DFT results

K$_2$P$_2$Si (space group #72); HSEsol; net spin moment: 0.00 μB per atom
CsF$_6$V (space group #36); r²SCAN+rVV10; mean atomic volume: 18.1 Å^3/atom